Computed values

* NaNi2IO6 [R-3, No. 148], temperature: 300, mass of: Na, mass: 4.0: Boltzmann equation in r2SCAN+U, with Na's mass set to 4 (remark: without scattering by spins) mean lattice thermal conductivity at 300 K by the Boltzmann equation in r2SCAN+U, with one element's mass changed 12.86 W/(m K), lattice thermal conductivity in its best direction at 300 K by the Boltzmann equation in r2SCAN+U, with one element's mass changed 18.79 W/(m K), lattice thermal conductivity in its worst direction at 300 K by the Boltzmann equation in r2SCAN+U, with one element's mass changed 0.99 W/(m K), ratio of the best direction's lattice thermal conductivity to the worst's at 300 K by the Boltzmann equation in r2SCAN+U, with one element's mass changed 19.02, mean lattice thermal conductivity with one isotope of each element at 300 K by the Boltzmann equation in r2SCAN+U, with one element's mass changed 12.98 W/(m K), lattice thermal conductivity along a at 300 K by the Boltzmann equation in r2SCAN+U, with one element's mass changed 18.79 W/(m K)
* TlInTe [P2_1/c, No. 14]: r2SCAN+rVV10 volume 31.3 Å³ per atom
* Os3Si7 [Im-3m]: DFT (r2SCAN) ratio of the second-greatest to the greatest of the three principal plasma energies 1, share of sunlight that a flat surface absorbs 52 %, transmittance of daylight through a film 200 nm thick 1 %, plasmonic quality −ε1/ε2 at 555 nm 0.00, reflectance at 555 nm 27 %, contrast of the reflectance between polarisations at 555 nm 0 points
* zirconium disulfate (Zr(SO4)2) [Pnma, No. 62]: a fit to the RPA's screening (on r2SCAN's bands) inverse range of the screening 1.38 Å⁻¹
* CuBe2GaSe4 [I-42m, No. 121]: r2SCAN with independent particles and HSE06's gap, where absorption reaches 1 per μm (remark: by direct transitions alone, 0.10 eV above the indirect gap) photon energy at which absorption reaches 1 per μm 2.86 eV
* Cu2ZnSiSeS3 [P1, No. 1]: hybrid DFT (HSE06) formation energy -0.66 eV per atom
* ordered Ba1.5Sr0.5ZnWO6 [R3m, No. 160]: DFT (r2SCAN) lattice thermal conductivity in its best direction at 300 K by the Boltzmann equation in r2SCAN 2.34 W/(m K)
* Fe2Ni7 [P-31m]: DFT (r2SCAN) volume 10.8 Å³ per atom